DFT results

At the DD-PBE0 level, an O vacancy in amorphous Ga-Zn oxide (Ga:Zn = 1:1) (162-atom sample no. 6, Fermi level at the conduction band minimum, against ½O2) (remark: a learned potential made the glass; not checked against measurements) shows an E_form,min + E_mig (long-range), charge +2 of 6.26 eV. At the DFT (r2SCAN) level, amorphous gallium zinc oxide (Ga:Zn = 1:5 in atomic ratio) with interstitial hydrogen (150-atom supercell, sample 2, E_F at the CBM, referenced to ½H2) (remark: a learned potential made the glass; the activation energy is too high, to judge by measurements) shows an E_form,min + E_mig (long-range), charge +1 of 0.21 eV.